With DFT (PBEsol), we obtain for ScSiO (R-3m, no. 166) an optical constant k at λ = 193 nm of 2.150.
With DFT (r2SCAN), we obtain for Cs4Ge2Cl4IBr3 (Amm2, no. 38) (remark: doubtful) an optical constant k at λ = 193 nm of 0.633.
Calculations on CsIF6 (R-3, no. 148) with hybrid DFT (HSE06) (remark: doubtful: two programs disagree under PBEsol) yield an optical constant k at λ = 193 nm of 0.229.
With DFT (PBEsol), we obtain for BaSrTl2I6 (R3, no. 146) an optical constant k at λ = 193 nm of 1.433.
With DFT (PBEsol), we obtain for Ta2O5 (C2/m, no. 12) (remark: doubtful: two programs disagree under PBEsol) an optical constant k at λ = 193 nm of 1.260.
Calculations on PtGe (P6_3/mmc, no. 194) (in the NiGe lattice) with DFT (r2SCAN) yield an optical constant k at λ = 193 nm of 1.799.
With DFT (PBEsol), we obtain for Sn3CdS4 (P-43m, no. 215) an optical constant k at λ = 193 nm of 2.043.
With DFT-LDA, we obtain for AsSeCl (P2_1/m, no. 11) an optical constant k at λ = 193 nm of 1.858.
Calculations on Mg5Se4Te (I4/mmm) with DFT (PBEsol) yield an optical constant k at λ = 193 nm of 2.454.
Calculations on Ac2HfN2Se2 (I4/mmm) with DFT (PBEsol) yield an optical constant k at λ = 193 nm of 2.281.
With DFT (PBEsol), we obtain for ZnInAsSe (R3m, no. 160) an optical constant k at λ = 193 nm of 2.353.
Calculations on BaIrPb (P4/nmm) (at 8 GPa) with DFT (r2SCAN) (remark: doubtful: two programs disagree under PBEsol) yield an optical constant k at λ = 193 nm of 1.851.
With DFT (PBEsol), we obtain for KBa2O6Br (R-3, no. 148) an optical constant k at λ = 193 nm of 0.529 and an orientationally averaged refractive index in the long-wavelength limit of 1.976.
With SCAN, we obtain for MoCl3 (Pm-3m) (at 1 GPa) (remark: doubtful) an optical constant k at λ = 193 nm of 1.427.
Calculations on LaNa3S3 (R-3, no. 148) with DFT (PBEsol) yield an optical constant k at λ = 193 nm of 1.440.
Calculations on CaAg2S2 (P-3m1, no. 164) with DFT (PBEsol) yield an optical constant k at λ = 193 nm of 1.730.